compound; space group; case; functional; remark; result
baddeleyite-type HfO2; -; Mo on the Hf site (MoHf), charge -2, spin 1, about C1 symmetry, nucleus: Mo with 6 O at 2.06 to 2.36 Å, part of the defect and with the most spin; PBEsol on HSE06 geometries; this charge is never the stable one; Voronoi spin population of the atom 1.681 electrons
Ga-Zn-O in the amorphous phase (Ga:Zn at. ratio 1:1); -; "metal with the most spin at an O vacancy holding one H (charge 0; with one electron trapped on metals)"; LAK on r²SCAN geometries; "not checked against measurements; a learned potential made the glass; the isotropic part lacks core polarization; such forms are almost never the stable ones; some sites may ionize in a larger cell"; "isotropic ⁶⁹Ga hyperfine coupling (mean over 16 sites where that is Ga) 2134 MHz; isotropic ⁶⁹Ga hyperfine coupling (lowest of 16 sites where that is Ga) 687 MHz; isotropic ⁶⁹Ga hyperfine coupling (highest of 16 sites where that is Ga) 3845 MHz; scatter (1σ) of the isotropic ⁶⁹Ga hyperfine coupling (over 16 sites where that is Ga) 932 MHz"
interstitial O in amorphous In-Ga-Zn-O with an In:Ga:Zn atomic ratio of 3:2:1; -; at a site where it rests at charge 0 as a peroxide ion, with O bonded to Ga at 1.91 Å, In at 2.16 Å, and O bonded to Zn at 1.98 Å, Ga at 2.01 Å; HISS; "a learned potential made the glass; not checked against measurements, and a related check on crystals missed; a single hole may be bound too weakly; one site in one model"; "E_CBM - E(0/−) 0.56 eV; E_CBM - E(−/2−) 1.99 eV; E(0/−) - E_VBM 2.84 eV; E(−/2−) - E_VBM 1.41 eV"
antipolar orthorhombic (Pbca) HfO2 with Pb on 9.38% of the cation sites and compensating vacancies on 4.69% of the O sites; -; stress-free, one quasi-random Hf29Pb3O61 cell; r2SCAN; not checked against measurements; E − E_Pca2_1 -4.7 meV per formula unit
In-Ga-Zn oxide (amorphous, 2:2:1 metal atomic ratio); -; Zn atom (bonded to 4 O at 1.86 to 2.19 Å), melt-quench model no. 1, without defects; HSE06 on r²SCAN geometries; "such values missed their lab check; a learned potential made the glass"; ⁶⁷Zn quadrupolar coupling constant C_Q 38.4 MHz
gaseous ReOF2⁺; -; triplet, cation of: difluorooxorhenium; ωB97X-D3(BJ); a ground state's spin is unsure; "ω_harm (mode 1 of 6, numbered by increasing wavenumber) 137 cm-1; ω_harm (mode 2 of 6, numbered by increasing wavenumber) 178 cm-1; ω_harm (mode 3 of 6, numbered by increasing wavenumber) 211 cm-1; ω_harm (mode 4 of 6, numbered by increasing wavenumber) 777 cm-1; ω_harm (mode 5 of 6, numbered by increasing wavenumber) 783 cm-1; ω_harm (mode 6 of 6, numbered by increasing wavenumber) 1166 cm-1"
gaseous cyclo[CH2CH2CH2CH2CH2CH2CH2CH2]; -; 10 Pa in 100 Pa of N2; unimolecular rate theory on r²SCAN-D4//PBE0-D3(BJ); "the same calculation in ωB97M-V missed its lab check on main-group rates; faster routes may be missing"; "decadic logarithm of the maximum total rate coefficient for single-step unimolecular decomposition in s⁻¹ at 100 °C -33.8; decadic logarithm of the maximum total rate coefficient for single-step unimolecular decomposition in s⁻¹ at 200 °C -23.0; decadic logarithm of the maximum total rate coefficient for single-step unimolecular decomposition in s⁻¹ at 300 °C -15.9; decadic logarithm of the maximum total rate coefficient for single-step unimolecular decomposition in s⁻¹ at 400 °C -10.9; conservative (lower-bound) decomposition temperature, total one-step unimolecular rate of 0.01 s⁻¹ 700 °C"
gaseous RuOF⁺; -; singlet, cation of: fluorooxoruthenium; ωB97X-D3(BJ); -; zero point energy (ZPE) 0.136 eV
elementary step CH3C(C)NCCHN* → CH3C(C)NC* + HCN* on CoAl(110) with mixed Al/Co termination; -; -; harmonic transition-state theory on rev-vdW-DF2; "this method missed its lab check on barriers; the program warned about an electronic state"; 300 °C reverse rate constant per site at unit coverages, log10(k/s⁻¹) -2.4
InGaZnO4; P2/m; Zn on Ga's site, Ga and Zn ordered in rows, charge +1, spin 1, about Cs symmetry, nucleus: Zn with 5 O at 1.93 to 2.18 Å, part of the defect, 2.07 Å from the atom with the most spin; r²SCAN on HSE06 geometries; a mean over unlike nuclei or directions; Voronoi spin population of the atom 0.038 electrons
NBN_ads on molybdenum (321); -; -; r²SCAN+rVV10//rev-vdW-DF2; the same calculation in rev-vdW-DF2 missed its lab check; energy of formation from NH3(g), BH3(g) and H2(g) -3.59 eV
rock salt AlN with Zn on 4.17% of the cation sites and Ti on 4.17% of the cation sites; -; stress-free, one quasi-random Al44Zn2Ti2N48 cell; PBEsol; the same calculation in HSE06 missed its lab check; calculated electronic band gap (counting any defect levels) 1.6 eV